{"formula": "O vacancy with added Cl near the amorphous HfO₂/amorphous SiO₂ interface", "case": "5.5 angstroms inside the HfO₂ (amorphous) from interface 1", "xc": "r2SCAN", "remark": "one site in one model; the glass itself may hold the carrier; includes a wider rearrangement of the stack; its depth differs with its charge; the same calculation in HSE06 missed its lab check", "0/-1 trap level above the valence band edge of amorphous HfO₂ [eV]": 4.29}